Calculated properties

We ran r2SCAN+rVV10 fit to orders, Monte Carlo on RuXeF7 [P21/c] (transition: Néel) and found that its Néel point from a spin-model fit to magnetic orders is 3.0 K. When La4CuMn3P3O4Te [P4/nmm] (transition: Néel) is calculated with r2SCAN fit to orders, Monte Carlo, the Néel point from a spin-model fit to magnetic orders is 547 K.